[r2SCAN] rock-salt SnAs: V/N = 24 Å³/atom